DFT results

Calculations on the model's 2 O atoms bonded to two Zn, one Ga and one Hf in the amorphous InGaZn4O7 in a stack of a-HfO2/a-InGaZn4O7 stack with PBEsol on HSE06 geometries (remark: atoms' shifts narrowly missed their lab check; one small model of the interface) yield a mean O 1s chemical shift (initial state) from the average binding energy in the bulk-like region of the amorphous InGaZn4O7 of 0.00 eV, a lowest value of the initial-state O 1s core-level shift (CLS) with the mean line inside the a-InGaZn4O7 layer taken as zero of -0.05 eV and a highest initial-state O 1s binding energy shift with respect to the average inside the a-InGaZn4O7 of 0.06 eV. With ωB97M-V//ωB97X-D3(BJ), we obtain for gaseous SiF(NEt2) (name: (diethylamido)fluorosilicon) (remark: not checked against measurements) an adiabatic ionization energy of 8.51 eV. Calculations on the reaction CHO2* + H* → H2 + CO2* at a full inhibitor layer of HCOOH (bound by HCOOH + OH* → CHO2* + H2O; 4.5 per nm²) on a-Al2O3 (7.2 OH/nm²) (A = 1.11 nm² per cell) with transition-state theory on r²SCAN+rVV10 (remark: this method missed its lab check on layers' densities and losses; one patch of a glass that a learned potential made; the initial surface has a lower form; the slab has a lower form; with estimated vibrations) yield a log₁₀(A_f/s⁻¹) at 250 °C of 13.5 and a log10 of the first-order rate constant of the forward reaction in s⁻¹ at 250 °C of -4.5. Calculations on the reaction SiH2Cl2(g) → SiHCl2* + H* (dissociative adsorption) at the two atoms of one dimer (bare Si and bare Si) on clean Si0.25Ge0.75(001)-(2×1) with a_in-plane = a_Si (ε = −3.0%) (A = 2.36 nm² per surface cell) with r²SCAN+rVV10 (remark: this method missed its lab check on barriers; one random arrangement of the alloy) yield a ΔE‡ (from the adsorbed state) of 0.18 eV, an E_TS relative to separated reactants of -0.20 eV, a reverse reaction barrier of 2.13 eV and a ΔE‡_overall, largest rise from any state to a subsequent one of 0.18 eV.